Simulation summary

crystal	symmetry	theory	remark	E_mix (ref. ScMn2Si2 and ScRu2Si2, both I4/mmm) [meV per atom]	VRH Poisson's ratio	polycrystalline longitudinal sound velocity [km s⁻¹]	transverse sound velocity v_t of the polycrystalline aggregate [km s⁻¹]	Debye characteristic temperature from elastic data [K]
Sc2Mn3RuSi4	No. 21	GGA-PBEsol	doubtful: it relaxed to a cell whose proportions differ from the given one's by over 8%	21.44	0.329	6.676	3.371	461.1